Simulation summary

According to r2SCAN meta-GGA, Mg3Ti3O2N4 (space group P-3m1, No. 164) has a least plasma energy over polarisations of 0.15 eV, a ratio of the second-greatest to the greatest of the three principal plasma energies of 1, a share of sunlight that a flat surface absorbs of 53 %, a transmittance of daylight through a film 10 nm thick of 82 %, a plasmonic quality −ε1/ε2 at 633 nm of 0.00 and a reflectance at 633 nm of 17 %.
According to r2SCAN meta-GGA, SrLaC4 (space group Imma) has a least plasma energy over polarisations of 2.86 eV, a ratio of the second-greatest to the greatest of the three principal plasma energies of 0.72, a share of sunlight that a flat surface absorbs of 49 %, a transmittance of daylight through a film 10 nm thick of 94 %, a plasmonic quality −ε1/ε2 at 633 nm of 0.86 and a reflectance at 633 nm of 35 %.